{"formula": "tetragonal GaTlF4(001) surface", "sg": "I4/mcm, tetragonal", "xc": "DFT-r2SCAN", "ionization energy [eV]": 6.59}
{"formula": "rhombohedral InGeSe", "sg": "R-3m, rhombohedral", "xc": "r²SCAN+rVV10", "energy of formation [eV/atom]": -0.43}
{"formula": "monoclinic CaTlB5O10(11-1) surface", "sg": "P21/c, monoclinic", "xc": "DFT-r2SCAN", "ionization energy [eV]": 6.17}
{"formula": "rhombohedral In2Sc2N", "sg": "R-3m, rhombohedral", "xc": "DFT-r2SCAN", "energy of formation [eV/atom]": -1.05}
{"formula": "tetragonal HgBe12Ni16KSe4", "sg": "P4/mmm, tetragonal", "xc": "DFT-r2SCAN", "remark": "the magnetic order is undecided", "largest atomic moment [μB]": 0.48, "magnetisation [T]": 0.10, "size of the spin polarisation at Fermi level [%]": 2, "lead of parallel spins over the best other order [meV per magnetic atom]": 0.0}
{"formula": "Sn3O2F2", "sg": "Cmc21", "case": "light: sun, lifetime: 1, gap: HSE06, bands: semilocal", "xc": "a photovoltaic cell's simulation (drift-diffusion, with HSE06's gap and AMSET on r²SCAN's bands)", "remark": "without piezoelectric scattering", "cell efficiency in sunlight [%]": 10.0, "short-circuit current per watt in sunlight [mA/W]": 229, "fill factor in sunlight [%]": 67}
{"formula": "rhombohedral dihafnium nitride(0001) surface", "sg": "R-3m, rhombohedral", "xc": "DFT-r2SCAN", "surface energy [J/m2]": 2.04}
{"formula": "trigonal Si5C5H2", "sg": "P3m1, trigonal", "case": "gap: HSE06, wavelength: 589, thickness: 500", "xc": "an independent-particle absorption spectrum (r²SCAN, shifted to HSE06's gap)", "calculated height of the onset of absorption above the band gap [eV]": 2.49, "refractive index at 589 nm": 2.37, "birefringence at 589 nm": 0.033}
{"formula": "orthorhombic Al2Ga2GeSb2Te(011) surface", "sg": "P21212, orthorhombic", "xc": "r²SCAN+rVV10", "remark": "may be polar", "surface energy [J/m2]": 0.88}
{"formula": "monoclinic V3Ca5LiO9", "sg": "C2/m, monoclinic", "xc": "DFT-HSE06", "calculated band gap [eV]": 2.14}
{"formula": "Li2Zr5N7", "sg": "I4/mmm", "xc": "DFT-PBEsol", "shear modulus [GPa]": 138, "Young's modulus [GPa]": 343}
{"formula": "tetragonal Co2Fe3B3", "sg": "I-42m, tetragonal", "xc": "DFT-r2SCAN", "calculated band gap [eV]": 0.00}
{"formula": "tetragonal Ir7Rh3Ni2Ta4(114) surface", "sg": "P-4m2, tetragonal", "case": "no spin", "xc": "DFT-r2SCAN", "surface energy [J/m2]": 2.72}
{"formula": "tetragonal BiNb6Te", "sg": "P4mm, tetragonal", "xc": "DFT-r2SCAN", "density [g/cm³]": 8.69, "energy above competing phases [meV/atom]": 17, "cohesive energy [eV/atom]": 5.51, "states at Fermi level [per eV per atom]": 0.72}
{"formula": "orthorhombic Cd2Mg7O9", "sg": "Immm, orthorhombic", "xc": "DFT-HSE06", "calculated least direct gap [eV]": 4.07, "calculated band gap with spin-orbit coupling [eV]": 4.07}
{"formula": "triclinic TiHf3O8", "sg": "P-1, triclinic", "xc": "DFT-r2SCAN", "volume [Å³/atom]": 11.2}
{"formula": "orthorhombic Nb40Rb2Sb11Te4I2", "sg": "Imm2, orthorhombic", "xc": "r²SCAN+rVV10", "energy above competing phases [meV/atom]": 38}
{"formula": "Ta2SiB2", "sg": "Pmmn", "case": "(001) surface, slab: large", "xc": "RPBE", "adsorption energy of H by RPBE [eV]": -0.25}
{"formula": "monoclinic Bi15Ni24CoS16", "sg": "Pm, monoclinic", "xc": "r²SCAN+rVV10", "density [g/cm³]": 8.51, "cohesive energy [eV/atom]": 4.06, "states at Fermi level [per eV per atom]": 0.33}
{"formula": "tetragonal Co9LaSi4", "sg": "I4/mcm, tetragonal", "xc": "DFT-r2SCAN", "net moment [μB/atom]": 0.72}
{"formula": "hexagonal CuTiHf(10-12) surface", "sg": "P63/mmc, hexagonal", "xc": "DFT-r2SCAN", "work function [eV]": 3.93}
{"formula": "orthorhombic Sc3SbTe", "sg": "Pnma, orthorhombic", "xc": "DFT-PBEsol", "energy of formation [eV/atom]": -0.97}
{"formula": "tetragonal HgCo2As2", "sg": "I4/mmm, tetragonal", "xc": "DFT-r2SCAN", "shear modulus [GPa]": 13, "Young's modulus [GPa]": 32}
{"formula": "monoclinic Ba4PoS3", "sg": "C2/m, monoclinic", "xc": "r²SCAN+rVV10", "volume [Å³/atom]": 35.6}